Computed values

BiInTe [Pbam]
functional: HSE06 hybrid DFT
computed band gap: 0.75 eV

KTl(CN)4 [I41/a]
functional: HSE06 hybrid DFT
computed band gap: 7.17 eV